Computed values

Crystal; Symmetry; Case; Theory; Vacuum work function [eV]
TiTa4Mo5 intermetallic; No. 123; (110) slab, 9.0 Å slab; HSE06; 4.76
CoNiSn4 intermetallic; No. 166; (11-20) slab, 8.7 Å slab; HSE06; 4.66